r²SCAN gives CsGeBr₂Cl (Cm) a shortest interatomic distance of 2.339 Å.
PBEsol predicts that Ga₂Al₂P₃Cl₃ (C2) has a shortest interatomic distance of 2.327 Å.
PBEsol predicts that TiO2(B) (C2/m) has a shortest interatomic distance of 1.765 Å.
LDA predicts that ordered Al₀.₅Ga₀.₅As (Cm) has a shortest interatomic distance of 2.433 Å.
PBE predicts that AgAl5 (C2/m) has a shortest interatomic distance of 2.829 Å.
PBEsol predicts that Ru3RhCo2Al6 (P2/m) has a shortest interatomic distance of 2.478 Å.
PBEsol gives Ga₅P₂As₂Sb (Cm) a shortest interatomic distance of 2.352 Å.
PBE predicts that Y₂ScNbO₇ (Cm) has a shortest interatomic distance of 1.826 Å.
PBE gives ordered Hf₀.₅Zr₀.₅O₂ (P2₁/m) a shortest interatomic distance of 2.071 Å.
PBEsol gives Fe₃Ni₂ (C2/m) a shortest interatomic distance of 2.397 Å.
PBEsol predicts that CoCu (C2/m) has a shortest interatomic distance of 2.407 Å.
r²SCAN gives Hf₂ZrTiN₄ (C2/m) a shortest interatomic distance of 2.191 Å.